Formula & Space group & System & Theory & Result \\
\hline
stannite Cu2ZnSnSe4 & - & [110]–[001] shear strain: +4.5% & r2SCAN & average nearest-neighbor distance 2.433 Å; smallest first-neighbour distance of selenium 2.403 Å; distance from Se to its farthest first-shell neighbor 2.602 Å \\
Ga4Al4Se7S & P3m1, #156 & +4.5% biaxial (0001) strain at constant perpendicular cell length & HSE06+D3 & average nearest-neighbor distance 2.483 Å; smallest first-neighbour distance of gallium 2.427 Å; distance from Ga to its farthest first-shell neighbor 2.505 Å \\
TiBr2Cl & Amm2, #38 & at the lattice parameters of ZrBr2Cl & HSE06+D3 & average nearest-neighbor distance 2.487 Å; ⟨dNN⟩ (Ti site, 8-fold coordination) 2.674 Å \\
LiVIrAl & F-43m & on the lattice of LiTaIrAl & r2SCAN & average nearest-neighbor distance 2.654 Å; ⟨dNN⟩ (V site, 8-fold coordination) 2.654 Å \\
Ta2Fe3Co & R-3m & spins up-up-down & PBEsol & average nearest-neighbor distance 2.484 Å \\
CdPb3S2SeTe & I4mm & on the lattice of MgPb3S2SeTe & r2SCAN & average nearest-neighbor distance 2.813 Å; Cd-site bond distance averaged over the first neighbor shell 2.634 Å \\
BaPtSi3 & I4mm, #107 & -4.5% biaxial (001) strain at constant perpendicular cell length & r2SCAN & average nearest-neighbor distance 2.578 Å; smallest first-neighbour distance of platinum 2.401 Å; distance from Pt to its farthest first-shell neighbor 2.525 Å \\
Sn3Se4Te2 & P3m1, #156 & at the lattice parameters of Mo3Se4Te2 & r2SCAN+D3(BJ) & average nearest-neighbor distance 2.805 Å; ⟨dNN⟩ (Sn site, 6-fold coordination) 2.808 Å \\
Ga4Al3As3Sb4 & R3m, #160 & at the lattice parameters of Ga4Al3P3Sb4 & r2SCAN & average nearest-neighbor distance 2.498 Å; ⟨dNN⟩ (As site, 4-fold coordination) 2.484 Å \\
InAl4BAs6 & Cm & on the lattice of InAl4BP6 & r2SCAN & average nearest-neighbor distance 2.263 Å; As-site bond distance averaged over the first neighbor shell 2.333 Å \\
Ta5Cu & C2/m & on the lattice of Mo5Cu & r2SCAN & average nearest-neighbor distance 2.592 Å; ⟨dNN⟩ (Ta site, 12-fold coordination) 2.814 Å \\
Nb6CuAsP & P-6, #174 & +2.4% biaxial (0001) strain at constant perpendicular cell length & r2SCAN & average nearest-neighbor distance 2.594 Å; smallest first-neighbour distance of copper 2.562 Å; distance from Cu to its farthest first-shell neighbor 2.562 Å \\
SrMg2NiF8 & P2/m & spins 120° spiral & PBEsol & average nearest-neighbor distance 2.033 Å \\
RhAuCu4 & Pmmm, #47 & +3% biaxial (001) strain at constant perpendicular cell length & r2SCAN & average nearest-neighbor distance 2.622 Å; smallest first-neighbour distance of gold 2.720 Å; distance from Au to its farthest first-shell neighbor 2.846 Å \\
Mg2HfZrCo2Ga2 & P-4m2, #115 & at the lattice parameters of Mg2HfZrRh2Ga2 & r2SCAN & average nearest-neighbor distance 2.796 Å; ⟨dNN⟩ (Co site, 14-fold coordination) 2.994 Å \\
MoWAl2Co4 & Amm2, #38 & at the lattice parameters of MoWIr2Co4 & PBEsol & average nearest-neighbor distance 2.453 Å; ⟨dNN⟩ (Al site, 12-fold coordination) 2.608 Å \\
VPd5Te & P4/mmm, #123 & [001] axis strained by +1.5%, remaining dimensions unchanged & PBEsol & average nearest-neighbor distance 2.732 Å; smallest first-neighbour distance of vanadium 2.729 Å; distance from V to its farthest first-shell neighbor 2.743 Å \\
GaBiSe2Te & P3m1, #156 & +1.6% biaxial (0001) strain at constant perpendicular cell length & r2SCAN+D3(BJ) & average nearest-neighbor distance 2.800 Å; smallest first-neighbour distance of gallium 2.600 Å; distance from Ga to its farthest first-shell neighbor 2.835 Å \\
NaFeH3 & P6_3/mmc, #194 & moments alternating up-down-up-down & PBEsol & average nearest-neighbor distance 1.854 Å \\
Fe3Ir8 & C2/m, #12 & [001]–[010] shear strain: +2.25% & PBEsol & average nearest-neighbor distance 2.619 Å; smallest first-neighbour distance of iron 2.602 Å; distance from Fe to its farthest first-shell neighbor 2.697 Å \\
CdZn5Se2Te4 & P3m1 & on the lattice of MgZn5Se2Te4 & r2SCAN & average nearest-neighbor distance 2.570 Å; ⟨dNN⟩ (Cd site, 4-fold coordination) 2.763 Å \\
FeIrAs & P-62m, #189 & at the lattice parameters of FeCoAs & PBEsol & average nearest-neighbor distance 2.275 Å; ⟨dNN⟩ (Ir site, 12-fold coordination) 2.559 Å \\
Ti3Ga4 & Immm, #71 & [100] axis strained by +2%, remaining dimensions unchanged & r2SCAN & average nearest-neighbor distance 2.561 Å; smallest first-neighbour distance of gallium 2.407 Å; distance from Ga to its farthest first-shell neighbor 3.132 Å \\
PtZn8 & I4/mmm & +2% biaxial strain in the (001) plane, other dimensions held & r2SCAN & average nearest-neighbor distance 2.720 Å; smallest first-neighbour distance of zinc 2.718 Å; distance from Zn to its farthest first-shell neighbor 2.787 Å \\